Pd14InGa (space group P4/mmm)
functional: r2SCAN
ħω_p: 4.58 eV
root-mean-square Fermi velocity: 3.45 ×10⁵ m/s
λ × ρ0: 9.67 ×10⁻¹⁶ Ω m²
minimum plasma frequency: 4.30 eV
largest principal plasma frequency: 4.72 eV
figure of merit ρλ along the optimal transport axis: 9.28 ×10⁻¹⁶ Ω m²

In12Mn (space group Im-3, cubic)
functional: r2SCAN
average Bader volume per Mn atom: 16.6 Å3
average Bader volume per In atom: 25.6 Å3

Bi2KRb3O5 (space group Cm, monoclinic)
functional: r2SCAN
distance to the convex hull: 34 meV/atom
cohesive energy: 3.43 eV atom⁻¹
density: 5.05 g/cm^3
formation energy E_f calculated with spin–orbit coupling (SOC): -1.391 eV atom⁻¹

AlMn5Ti4 (space group P4/mmm, tetragonal)
functional: r2SCAN
E_form: -0.17 eV atom⁻¹

InMgSc2N (space group P4/mmm, tetragonal)
functional: r2SCAN
unscreened Drude ħω_p: 1.31 eV
energy of the lowest-lying plasmon: 13.32 eV
solar absorptance at zero transmittance: 54 %
visible light transmittance of a 10 nm film: 26 %
spectral extent of optical hyperbolicity: 0.00 eV
interband ε2 averaged over 800–2500 nm: 20

Sn6Cu4Zr3 (space group I4/mmm, tetragonal)
functional: r2SCAN
electric field gradient (EFG) Vzz at copper nuclei: -0.43 ×10²¹ V/m²
electric field gradient asymmetry η at the copper nucleus: 0.13
magnitude of the Cu quadrupole coupling constant: 2.28 MHz
highest pure quadrupole resonance frequency of copper: 1.14 MHz

Zn6BaGe2 (space group P4/mmm, tetragonal)
functional: r2SCAN
Re εr at 633 nm wavelength: 2.9
ε″(633 nm): 29

Ag2Sr3Ge3 (space group Cmcm, orthorhombic)
functional: r2SCAN
resistivity–mean free path product along the worst axis: 72.3 ×10⁻¹⁶ Ω m²

SnLa5Se4 (space group I4/m, tetragonal)
functional: r2SCAN+rVV10
σ_abs/V for a small spherical nanoparticle in water at λ = 400–700 nm: 20 μm²/μm³
σ_abs/V for a small spherical nanoparticle in water at λ = 700–1350 nm: 17 μm²/μm³

Pd2La2Sb (space group P4/mbm, tetragonal)
functional: r2SCAN
mean Bader effective charge QB of La: 1.48 e
mean Bader effective charge QB of Pd: -1.02 e
mean Bader effective charge QB of Sb: -0.92 e

Zn2Ge3O8 (space group C2/m, monoclinic)
functional: r2SCAN shifted to the HSE06 gap
static refractive index n(0): 1.87
optical dielectric constant: 3.48
refractive index at 589 nm: 1.89
birefringence Δn at long wavelengths: 0.043
Δn at 589 nm: 0.044
Abbe number (νd): 51

PrLaGeCl2 (space group P3m1, trigonal)
functional: r2SCAN+rVV10
remark: 4f levels left out
calculated band-gap energy: 0.43 eV

CsZn2In2F7 (space group R32)
functional: r2SCAN shifted to the HSE06 gap
calculated blueshift of the absorption onset from the bandgap: 0.77 eV
lowest photon energy with direct absorption coefficient α_dir ≥ 10 μm⁻¹: 3.56 eV
direct contribution to the absorption coefficient at 589 nm: 0.00 per μm
ideal solar conversion efficiency of a 0.5 micron thick PV cell without phonon-assisted absorption: 3.1 %

Zn4NiBa (space group Immm, orthorhombic)
functional: r2SCAN
average Bader volume per Ba atom: 30.1 Å3
average Bader volume per Ni atom: 12.9 Å3
average Bader volume per Zn atom: 20.5 Å3

EuHCl (space group P4/nmm, tetragonal)
functional: r2SCAN
electric field gradient (EFG) Vzz at europium nuclei: 1.69 ×10²¹ V/m²
electric field gradient asymmetry η at the europium nucleus: 0.00
magnitude of the Eu quadrupole coupling constant: 36.8 MHz
highest pure quadrupole resonance frequency of europium: 11.1 MHz
electric field gradient (EFG) Vzz at hydrogen nuclei: 0.015 ×10²¹ V/m²
electric field gradient asymmetry η at the hydrogen nucleus: 0.00

SnZnMg (space group P63mc, hexagonal)
functional: r2SCAN
reflectance at 450 nm: 70 %
reflectance at 550 nm: 71 %
reflectance at 633 nm: 67 %
reflectance at 650 nm: 65 %